When the surface reaction C$_2$H$_4$_ads → CH$_2$CH_ads + H_ads on Ru(0001) with 9.8 × 10¹⁴ cm⁻² of preadsorbed CH (surface cell area 1.02 nm²) is calculated with harmonic transition-state theory on rev-vdW-DF2 (remark: this method missed its lab check on clean surfaces' barriers; any barrier to entering the layer is left out), the log10(s$_r$) at 300 °C, with s$_r$ the reactive sticking coefficient without blocking by the layer is 0.0.

When CH$_4$* → CH$_3$* + H* on Mo(321) precovered with 5.4 C/nm² (surface cell area 1.11 nm²) is calculated with harmonic transition-state theory on rev-vdW-DF2 (remark: this method missed its lab check on clean surfaces' barriers; the layer has a lower arrangement that the search missed; the surface itself rearranges; counts from the reactant's rearranged layer; any barrier to entering the layer is left out), the log10(s$_r$) at 300 °C, with s$_r$ the reactive sticking coefficient without blocking by the layer is -0.7.

We ran harmonic transition-state theory on optB88-vdW//rev-vdW-DF2 on the reaction Rh(acac)3* → Rh(CH3C(O)CHC(CH2)O)(acac)2* + H* on Rh(111) precovered with 5.1 O per nm² (1.57 nm² cell, acac: acetylacetonate) (remark: the same calculation in rev-vdW-DF2 missed its lab check on clean surfaces' barriers; any barrier to entering the layer is left out; may be too fast, as any rise to the separated fragments isn't counted) and found that its log10(s$_r$) at 300 °C, with s$_r$ the reactive sticking coefficient without blocking by the layer is 0.0.